Calculated properties

Crystal	Symmetry	Functional	Result
ordered Mg₀.₂Cd₀.₈Se	R3m	r2SCAN+rVV10	me* (DOS) 0.12 m_0; effective conduction band density of states (300 K) 1.1e+18 cm⁻³; energy separation to the next conduction band 1.12 eV; hole effective mass mh* 1.1 m_0; hole DOS mass mdh 2.0 m_0; effective density of states in the valence band at 300 K 7e+19 cm⁻³
ordered Cs₀.₅Na₀.₅NH₂	P3₂21	r²SCAN	me* (DOS) 0.43 m_0; effective conduction band density of states (300 K) 7.2e+18 cm⁻³; energy separation to the next conduction band 1.51 eV; hole effective mass mh* 21 m_0; hole DOS mass mdh 15 m_0; effective density of states in the valence band at 300 K 1.5e+21 cm⁻³
NaCu₂VSe₄	P4̄2m	r2SCAN+rVV10	me* (DOS) 4.1 m_0; effective conduction band density of states (300 K) 2.1e+20 cm⁻³; energy separation to the next conduction band 0.15 eV; hole effective mass mh* 0.70 m_0; hole DOS mass mdh 1.9 m_0; effective density of states in the valence band at 300 K 6.4e+19 cm⁻³
La₂CuCoO₆	P2₁/c	r2SCAN+U	me* (DOS) 2.3 m_0; effective conduction band density of states (300 K) 8.5e+19 cm⁻³; energy distance to the next-lowest conduction band with the same spin orientation 0.00 eV; energy separation to the opposite-spin conduction band minimum 0.35 eV; hole effective mass mh* 0.63 m_0; hole DOS mass mdh 1.1 m_0
barium cobalt vanadate (BaCo₂V₂O₈)	I4₁/acd	r2SCAN+U	me* (DOS) 7.4 m_0; effective conduction band density of states (300 K) 5.1e+20 cm⁻³; energy distance to the next-lowest conduction band with the same spin orientation 0.00 eV; hole effective mass mh* 13 m_0; hole DOS mass mdh 13 m_0; effective density of states in the valence band at 300 K 1.2e+21 cm⁻³
NaLaMgWO6	C2/m	r²SCAN	me* (DOS) 3.0 m_0; effective conduction band density of states (300 K) 1.3e+20 cm⁻³; energy separation to the next conduction band 0.18 eV; hole effective mass mh* 4.0 m_0; hole DOS mass mdh 6.7 m_0; effective density of states in the valence band at 300 K 4.3e+20 cm⁻³
C₁₅H₁₁ClO₄	P2₁	r2SCAN+rVV10	me* (DOS) 7.4 m_0; effective conduction band density of states (300 K) 5e+20 cm⁻³; energy separation to the next conduction band 0.00 eV; hole effective mass mh* 7.5 m_0; hole DOS mass mdh 9.6 m_0; effective density of states in the valence band at 300 K 7.5e+20 cm⁻³
Cs₃AlAs₂	P2₁/c	r2SCAN+rVV10	me* (DOS) 0.31 m_0; effective conduction band density of states (300 K) 4.3e+18 cm⁻³; energy separation to the next conduction band 0.41 eV; hole effective mass mh* 7.2 m_0; hole DOS mass mdh 5.9 m_0; effective density of states in the valence band at 300 K 3.6e+20 cm⁻³